{"formula": "MgZn2Te3", "sg": "Cc, No. 9", "xc": "r²SCAN+rVV10", "density [g/cm³]": 4.99, "energy above competing phases [meV/atom]": 15, "cohesive energy [eV/atom]": 2.80}
{"formula": "MnFe2Ge3", "sg": "Cmmm, No. 65", "xc": "DFT-r2SCAN", "density [g/cm³]": 7.23, "energy above competing phases [meV/atom]": 54, "cohesive energy [eV/atom]": 4.07, "states at Fermi level [per eV per atom]": 0.43}
{"formula": "samarium oxysulfide", "sg": "P-3m1, No. 164", "xc": "DFT-r2SCAN", "density [g/cm³]": 6.80, "energy above competing phases [meV/atom]": -124, "observed": "density = 6.9 g/cm³ (hexagonal)"}
{"formula": "In4Se3S", "sg": "R3m, No. 160", "xc": "r²SCAN+rVV10", "density [g/cm³]": 5.28, "energy above competing phases [meV/atom]": 8, "cohesive energy [eV/atom]": 3.38}
{"formula": "Ag2HfF7", "sg": "Cmcm", "xc": "DFT-r2SCAN", "density [g/cm³]": 5.84, "energy above competing phases [meV/atom]": 107, "cohesive energy [eV/atom]": 4.41}
{"formula": "Cu2PSe4", "sg": "I-42m, No. 121", "xc": "DFT-r2SCAN", "density [g/cm³]": 4.99, "energy above competing phases [meV/atom]": -7, "cohesive energy [eV/atom]": 3.22, "states at Fermi level [per eV per atom]": 0.96}
{"formula": "wadeite-type Rb2ZrSi3O9", "xc": "DFT-r2SCAN", "density [g/cm³]": 3.67, "energy above competing phases [meV/atom]": -24, "cohesive energy [eV/atom]": 6.19}
{"formula": "Mn3FeSi4", "sg": "R3, No. 146", "xc": "DFT-r2SCAN", "density [g/cm³]": 5.96, "energy above competing phases [meV/atom]": 21, "cohesive energy [eV/atom]": 4.44, "states at Fermi level [per eV per atom]": 0.29}
{"formula": "Hf3Ti2Al3", "sg": "P6_3/mcm, No. 193", "xc": "DFT-r2SCAN", "density [g/cm³]": 7.91, "energy above competing phases [meV/atom]": 14, "cohesive energy [eV/atom]": 5.29, "states at Fermi level [per eV per atom]": 0.86}
{"formula": "Li4Nb2O5", "sg": "Cmmm, No. 65", "xc": "DFT-r2SCAN", "density [g/cm³]": 4.48, "energy above competing phases [meV/atom]": 237, "cohesive energy [eV/atom]": 5.23, "states at Fermi level [per eV per atom]": 0.21}
{"formula": "potassium tetraperoxotantalate", "sg": "I-42m, No. 121", "xc": "DFT-r2SCAN", "density [g/cm³]": 3.93, "energy above competing phases [meV/atom]": 123, "cohesive energy [eV/atom]": 4.34}
{"formula": "CuAl5S8", "sg": "F-43m", "xc": "r²SCAN+rVV10", "density [g/cm³]": 3.09, "energy above competing phases [meV/atom]": -18, "cohesive energy [eV/atom]": 4.58, "observed": "Cu0.5Al2.5S4 (alloy, spinel, Fd-3m): density = 3.06 g/cm³ (X-ray density)"}
{"formula": "La5CoPb3", "sg": "P6_3/mcm, No. 193", "xc": "DFT-r2SCAN", "density [g/cm³]": 7.88, "energy above competing phases [meV/atom]": 81, "cohesive energy [eV/atom]": 4.24, "states at Fermi level [per eV per atom]": 0.47}
{"formula": "Ca2AgIn", "sg": "Fm-3m", "xc": "DFT-r2SCAN", "density [g/cm³]": 4.71, "energy above competing phases [meV/atom]": 28, "cohesive energy [eV/atom]": 2.78, "states at Fermi level [per eV per atom]": 0.59}
{"formula": "PdTe4", "sg": "Pmna, No. 53", "xc": "r²SCAN+rVV10", "density [g/cm³]": 7.26, "energy above competing phases [meV/atom]": 68, "cohesive energy [eV/atom]": 3.01, "states at Fermi level [per eV per atom]": 0.38}
{"formula": "MnBr4", "sg": "C2/c, No. 15", "xc": "r²SCAN+U+rVV10", "density [g/cm³]": 4.54, "energy above competing phases [meV/atom]": 167, "states at Fermi level [per eV per atom]": 0.42}
{"formula": "Cd3ZnS4", "sg": "Pmn2_1, No. 31", "xc": "r²SCAN+rVV10", "density [g/cm³]": 4.69, "energy above competing phases [meV/atom]": 4, "cohesive energy [eV/atom]": 3.08}
{"formula": "RbHS3", "sg": "P2_1, No. 4", "xc": "r²SCAN+rVV10", "density [g/cm³]": 2.51, "energy above competing phases [meV/atom]": 36, "cohesive energy [eV/atom]": 3.01}
{"formula": "LiCaTa2O6F", "sg": "Imma, No. 74", "xc": "DFT-r2SCAN", "density [g/cm³]": 6.26, "energy above competing phases [meV/atom]": 40, "cohesive energy [eV/atom]": 6.64}
{"formula": "Fe6Co", "sg": "R-3m, No. 166", "xc": "DFT-r2SCAN", "density [g/cm³]": 8.10, "energy above competing phases [meV/atom]": 8, "cohesive energy [eV/atom]": 4.74, "states at Fermi level [per eV per atom]": 0.60}
{"formula": "LaYO2(O2)", "sg": "Cm", "xc": "DFT-r2SCAN", "density [g/cm³]": 5.71, "energy above competing phases [meV/atom]": 29, "cohesive energy [eV/atom]": 6.38}
{"formula": "Sc11Ga10", "sg": "I4/mmm, No. 139", "xc": "DFT-r2SCAN", "density [g/cm³]": 4.79, "energy above competing phases [meV/atom]": 26, "cohesive energy [eV/atom]": 4.11, "states at Fermi level [per eV per atom]": 0.70}
{"formula": "Sc2S", "sg": "P4/nmm, No. 129", "xc": "DFT-r2SCAN", "density [g/cm³]": 3.28, "energy above competing phases [meV/atom]": 21, "cohesive energy [eV/atom]": 5.06, "states at Fermi level [per eV per atom]": 0.45}
{"formula": "Zr5ZnSb3", "sg": "P6_3/mcm, No. 193", "xc": "DFT-r2SCAN", "density [g/cm³]": 7.80, "energy above competing phases [meV/atom]": -65, "cohesive energy [eV/atom]": 4.99, "states at Fermi level [per eV per atom]": 0.42}